{"compound": "I4/mcm W5Si3(101) on R-3m Ba3P2O8(0001)", "method": "r²SCAN+rVV10", "remark": "this method failed a lab check: work of separation", "interfacial work of separation [J m⁻²]": 0.769}
{"compound": "TbNiSb(110) covered by magnesium fluoride (110)", "method": "r²SCAN+rVV10", "interfacial work of separation [J m⁻²]": 1.20, "shortest distance across the interface [Å]": 2.21, "interface dipole potential [eV]": 0.391}
{"compound": "copper indium diselenide (103) covered by barium orthovanadate (011̄5)", "method": "r²SCAN+rVV10", "interfacial work of separation [J m⁻²]": 0.891, "shortest distance across the interface [Å]": 2.18, "interface dipole potential [eV]": -1.71}
{"compound": "Cmcm Fe3Al2Si4(001) on Fm-3m Cu(100), fit 4", "method": "r²SCAN+rVV10", "interfacial work of separation [J m⁻²]": 3.09, "shortest distance across the interface [Å]": 2.20, "ΔΦ (Fe₃Al₂Si₄ relative to Cu) [eV]": -0.0193}
{"compound": "rubidium oxide (110) covered by cubic niobium nitride (100), lattice match 4", "method": "r²SCAN+rVV10", "remark": "this method failed a lab check: work of separation", "interfacial work of separation [J m⁻²]": 1.04}
{"compound": "silicon(100) covered by lanthanum tantalate (100), lattice match 3", "method": "r²SCAN+rVV10", "interfacial work of separation [J m⁻²]": 0.973, "shortest distance across the interface [Å]": 1.73, "interface dipole potential [eV]": -2.08}
{"compound": "magnesium silicon arsenide (110) covered by magnesium(0001)", "method": "r²SCAN+rVV10", "remark": "this method failed a lab check: work of separation", "interfacial work of separation [J m⁻²]": 0.986}
{"compound": "silicon(100) covered by titanium cobalt antimonide (100)", "method": "r²SCAN+rVV10", "interfacial work of separation [J m⁻²]": 2.42, "shortest distance across the interface [Å]": 2.22, "interface dipole potential [eV]": -0.897}
{"compound": "Cu₂CdSiS₄(010) covered by copper antimony disulfide (001)", "method": "r²SCAN+rVV10", "interfacial work of separation [J m⁻²]": 0.741, "shortest distance across the interface [Å]": 2.27, "interface dipole potential [eV]": 0.536}
{"compound": "barium trisulfide (100) covered by gold(110), lattice match 3", "method": "r²SCAN+rVV10", "remark": "this method failed a lab check: work of separation", "interfacial work of separation [J m⁻²]": 0.952}
{"compound": "trigonal lanthanum oxide (0001) covered by hafnium diselenide (0001)", "method": "r²SCAN+rVV10", "interfacial work of separation [J m⁻²]": 0.384, "shortest distance across the interface [Å]": 3.44, "interface dipole potential [eV]": -0.290}
{"compound": "F-43m AlP(110) on Pnma NdScO3(100)", "method": "r²SCAN+rVV10", "interfacial work of separation [J m⁻²]": 2.07, "shortest distance across the interface [Å]": 1.79, "interface dipole potential [eV]": 1.63}